| formula | theory | remark | energy barrier for migration of the pair formed by Ge on a Ru site and a Ru vacancy [eV] |
|---|---|---|---|
| bulk diffusion of Ge in Ru | GGA-PBEsol | the same calculation in r2SCAN missed its lab check | 2.14 |